Computed values

| Formula | System | Method | Remark | Electric quadrupole coupling constant C_Q of the O-17 nucleus [MHz] |
|---|---|---|---|---|
| low-density a-InGaZnO4 (ρ = 4.75 g/cm³) | O atom (bonded to 1 In, 1 Ga and 1 Zn at 1.83 to 2.09 Å) (the higher in coupling of 2 such), quenched, defect-free, sample ID 7 | LAK on r²SCAN geometries | such values missed their lab check; a learned potential made the glass | 4.80 |